DFT results

rhodium (No. 225), interstitial O paired with F sitting off-centre in the Rh vacancy, supercell: 108 sites, separation: 2.81 Å, shared host neighbors: none, Rh neighbors: 3 for F, 4 for O by PBEsol on rescaled r²SCAN geometries (remark: not checked against measurements; may include binding to the vacancy beside F; the interaction reaches far, so further shells and periodic images may matter) => binding energy (positive if they attract) 0.341 eV
one Si atom on free-standing monolayer h-BN with a four-atom hole (one N and its three neighbours) by rev-vdW-DF2 on r²SCAN+rVV10 geometries (remark: barely checked against measurements) => binding energy (at its deepest site, against the free atom, positive if bound) 7.83 eV, energy relative to an adatom on the pristine sheet (at its deepest site) -7.06 eV
nickel monoaluminide (No. 221), H_i-O_Ni defect pair (O off-center), CsCl prototype, 108-site cell, d = 2.09 Å, non-overlapping host neighbour shells, H neighbours: 1 Ni, O neighbours: 4 Al + 1 Ni by RPBE on rescaled r²SCAN geometries (remark: not checked against measurements; the lone H has another site of nearly the same energy; may include binding to the vacancy beside O) => binding energy (positive if they attract) 0.211 eV
nickel monosilicide (No. 62), As-F complex (substitutional As and off-center substitutional F on two Si sites), MnP-type structure, 96-site supercell, pair separation 2.76 Å (ideal site separation 3.16 Å), 2 shared host neighbours, F coordinated by 3 Ni by r²SCAN (remark: not checked against measurements; may include binding to the vacancy beside F; the interaction reaches far, so further shells and periodic images may matter) => binding energy (positive if they attract) 0.159 eV
copper (No. 225), pair of substitutional Ni and S atoms on the Cu sublattice, supercell size: 108 sites by r²SCAN (remark: this method missed its lab check on indium's pairs in Cu and Ag) => binding energy (of the most stable configuration found, positive if they attract) 0.124 eV
one Sr atom on free-standing monolayer 1T-SnS2 with two S vacancies, one in each face and as close as they can be by RPBE on r²SCAN+rVV10 geometries (remark: the same calculation in r2SCAN+rVV10 missed its lab check; a lower state that displaces an atom of the sheet isn't counted) => binding energy (at its deepest site, against the free atom, positive if bound) 3.83 eV, energy relative to an adatom on the pristine sheet (at its deepest site) -0.51 eV
copper dialuminide (No. 140), substitutional Mn-Mn pair on Cu sites, θ structure, 96-site cell, d = 4.84 Å (ideal site spacing 4.79 Å), 1 host atom neighbouring both, moments antiparallel by r²SCAN (remark: not checked against measurements; the functionals find different magnetic states) => binding energy (positive if they attract) 0.003 eV
ruthenium (No. 194), pair of hydrogen and nitrogen interstitials, supercell of 96 sites, d(H–N) = 2.75 Å, 2 host neighbors in common, CN(H–Ru) = 6, CN(N–Ru) = 6 by RPBE on rescaled r²SCAN geometries (remark: not checked against measurements) => binding energy (positive if they attract) -0.078 eV